DFT-r2SCAN run on Fe₃Rh₁₂Ir (No. 123) finished: E_form = -0.08 eV per atom
DFT-r2SCAN run on Ba8RhPt2Ag (P2/m) finished: worst-axis ρ0λ = 94.7 ×10⁻¹⁶ Ω m²